Crystal  Space group  Method  me* [m₀]
RbLiZnO2  C2/m, no. 12  r²SCAN  0.36